DFT results

HSE06 on r²SCAN geometries gives an O atom (bonded to 1 Ga and 2 Zn; to 1 In, 1 Ga and 2 Zn without the defect; 3.53 Å from the defect) at interstitial H (charge -1; as H on metal; nearest metals In at 1.8 Å, In at 2.0 Å, Ga at 2.7 Å, Zn at 2.7 Å and Zn at 3.0 Å) in amorphous InGaZnO4 (remark: such values missed their lab check; a learned potential made the glass; usually not the lowest form at this charge; includes a lasting rearrangement of the glass; the sign means little, as η is near 1) a C_Q(¹⁷O) of 3.60 MHz.